DFT (r2SCAN) predicts that the (0 0 1) surface of NTeTh (P4/nmm) has a specific surface energy of 0.03 J/m2.
r²SCAN+rVV10 gives the (1 0 0) surface of CuHfInS₄ (P4₁22) (remark: may be polar) a specific surface energy of 0.79 J/m2.